DFT results

HSE06 gives CsAu2Sb [P6222] a net magnetic moment μ of 0.0 Bohr magnetons per atom.